Simulation summary

Compound  Space group  Functional  Result
LaCuGe(10-12) slab  P6_3/mmc  PET-MAD  ΔE_ads of undissociated CH4 (relaxed and computed with an ML potential) -0.46 eV; E_ads(dissociated CH4, adjacent fragments, MLIP//MLIP) -0.73 eV
KVN2  P4/nmm  r2SCAN meta-GGA  ΔE_f -0.91 eV atom⁻¹